Simulation summary

Au2CdSiSe3Te (Cm), at 0.5 GPa by PBEsol -> θ_D from elastic constants 161.2 K
CdPb4Se3Te2 (Cm) by PBEsol -> θ_D from elastic constants 180.2 K, m_h* (harmonic average over directions) 0.164 m_0
Hg2SiS4 (I-42m) by r²SCAN -> θ_D from elastic constants 186.2 K
bismuth yttrium iron oxide (BiY2FeO6) (R3) by r²SCAN (remark: not the ground state) -> θ_D from elastic constants 385.8 K
Hf2CrMn intermetallic (Fm-3m) by PBEsol -> θ_D from elastic constants 303.1 K
BeCdSiO4 (I-4) by r²SCAN -> θ_D from elastic constants 526.1 K
Ni2AuAgIn4 intermetallic (P2/m) by PBEsol -> θ_D from elastic constants 201.7 K
ordered ZnSn0.5Si0.5O3 (R3) by r²SCAN -> θ_D from elastic constants 649.0 K
In3Ga2N2As3 (Cm) by MACE-MPA-0 (machine-learned potential) -> θ_D from elastic constants 261.0 K
palladium platinum silicide (PdPtSi2) (Pmc21) by PBEsol -> θ_D from elastic constants 368.4 K
ordered In0.8Ga0.2P0.2Sb0.8 (R3m) by r²SCAN -> θ_D from elastic constants 212.5 K
barium gallium germanide (Ba3Ga2Ge2) (Immm), on the lattice of Ba3Al2Ge2 by HSE06 -> θ_D from elastic constants 222.5 K
ScTaNb intermetallic (P3m1) by PBEsol -> θ_D from elastic constants 276.5 K
Cs2UO2I4 (C2/m) by BEEF-vdW -> θ_D from elastic constants 66.54 K
Cd2Pb3SnS6 (P3m1) by PBEsol -> θ_D from elastic constants 240.8 K
MgCoIrSn intermetallic (F-43m) by PBEsol -> θ_D from elastic constants 285.5 K